Computed values

a-InZnO (In:Zn = 1:2), Zn atom (bonded to 4 O; 3.41 Å from the defect) at interstitial H (charge -1; as a hydroxyl; nearest metals Zn at 2.2 Å, Zn at 2.5 Å, Zn at 2.6 Å, In at 2.8 Å and In at 2.9 Å)
functional: DFT (r2SCAN)
remark: not checked against measurements; a learned potential made the glass; it may ionize in a larger cell; metals trap two of the electrons, and in HSE06 such forms are almost never as stable as charge +1; without the cell's charged background, about 0.2 eV higher per unit of positive charge; with the core hole its sign may differ
ΔE_B(Zn 1s, initial state) with respect to the pristine-film Zn average: 0.00 eV
Zn 1s binding energy shift in the initial-state approximation, relative to the same atom without the defect: 0.08 eV

a-In–Ga–Zn–O with cation ratio In:Ga:Zn = 3:1:1, In atom (bonded to 5 O; 3.46 Å from the defect) at interstitial H (charge -1; as H on metal; nearest metals In at 1.8 Å, In at 2.3 Å, In at 2.7 Å, In at 3.0 Å and Ga at 3.2 Å)
functional: LAK on r²SCAN geometries
remark: such values missed their lab check, which had only other elements; a learned potential made the glass; usually not the lowest form at this charge
¹¹⁵In NQCC (C_Q): -332 MHz

Si2ON2 (Cmc21), W on Si's site
functional: hybrid DFT (HSE06)
remark: spin-orbit coupling matters here, and is left out; less sure for a partly filled d or f shell; the host's gap may be too narrow
transition level ε(-2/-3) measured from the VBM: 5.51 eV
transition level ε(-2/-3) measured down from the CBM: 1.08 eV

NiSi (Pnma, orthorhombic), interstitial O, another low site, O next to 3 Si, host Ni displaced off the lattice sites, 1.17 Å from the nearest ideal Ni site
functional: DFT (r2SCAN)
nearest O–Si separation: 1.74 Å

Ta(NtBu)(NEt2)3 adsorbed on Si(100)-(2×1), with one F on each dimer atom, coverage 0.42 per nm², reacted: TaC16H39N4F (with F from the surface, on Si)
functional: HSE06-D3//r²SCAN+rVV10
remark: not checked against measurements; other products may be lower
E_ads for reactive adsorption from the gas phase (negative if exothermic): -1.35 eV

ordered Mg0.25Zn0.75Se (P-43m, cubic), Mo-on-Zn substitution, an ordered alloy
functional: DD-RSH-CAM
zero-phonon transition energy for hole capture by the q = 0 defect: 1.86 eV
Franck-Condon shift d_FC for capture of a hole by a center of charge 0: 0.40 eV
mean phonon energy E_ph for capture of a hole by the 0 charge state: 26 meV
lower bound on the electron–phonon coupling strength (Huang–Rhys S) for hole capture at defect charge 0: 15.1
classical barrier height E_b for nonradiative h⁺ capture at q = 0: 1.36 eV
PL peak position for radiative hole capture by the 0 charge state: 1.47 eV

oxidation by aqueous H2SO5 of the Si–Si bond in silicon modeled as a Si(SiH3)(OH)2–SiH3 cluster, 3 further explicit waters, etchant at 1 mol/L, its parts already together, one-step oxidation
functional: ωB97M-V/SMD//B3LYP-D4
remark: this method missed its lab check
gas-phase electronic contribution to ΔG‡ at 25 °C: -24.3 kJ mol⁻¹
continuum solvation term of the activation Gibbs energy ΔG‡ at 25 °C: 64.4 kJ mol⁻¹
ZPE part of the Gibbs barrier (25 °C): -0.9 kJ mol⁻¹
thermal enthalpy correction to ΔG‡ (excluding ZPE) at 25 °C: -0.8 kJ mol⁻¹

pristine Au(111), ordered monolayer of the thiol C11H24OS (R-SH → RS* + ½ H2, R = 11-hydroxyundecyl), 5.49 molecules per nm², 2 per cell
functional: optB88-vdW on rev-vdW-DF2 geometries
remark: not checked against measurements; noisy by about 0.05 eV; without the herringbone reconstruction
work function Φ of the uncoated substrate: 5.49 eV

MgO (Fm-3m, cubic), Au-on-Mg substitution, charge 0, spin 1/2, about D4h symmetry, nucleus: Au with 6 O at 2.19 to 2.37 Å, part of the defect and with the most spin
functional: PBEsol on HSE06 geometries
local spin population from Voronoi analysis: 0.489 electrons

Nb2N (P-31m, trigonal), vacancy-mediated migration of Ga, on Nb's site, paired with a vacancy of Nb
functional: DFT (r2SCAN)
Bader charge on Ga at the saddle point: -0.11 e
local magnetic moment on Ga in the transition state: 0 μ_B
transition-state relaxation volume: -0.9 Å3
closest Ga-N contact in the saddle-point configuration: 2.15 Å
closest Ga-Nb contact in the saddle-point configuration: 2.65 Å

HfO2 (Pca21, orthorhombic), F–Si defect pair (F_O–Si_Hf), charge +1, at a 3-fold site of O, C1 symmetry, local vibrational mode: the 3rd highest of 3, mostly of atoms other than the defect's Si and F
functional: DFT (r2SCAN)
remark: its lab check passed, but had no case like this
mode frequency (harmonic): 849 cm^-1
harmonic wavenumber for ²⁸Si → ³⁰Si isotopic substitution at the Si atom of the defect: 849 cm^-1

reaction Al(CH3)3I* → Al(CH3)2I* + CH3* on Al/Cu-terminated θ-CuAl2(101)
functional: harmonic transition-state theory on optB88-vdW//rev-vdW-DF2
remark: the same calculation in rev-vdW-DF2 missed its lab check on barriers; an adsorbate has partly split
log₁₀(k_−1/s⁻¹), reverse step, per site with θ = 1 for each reacting adsorbate, T = 300 °C: 2.9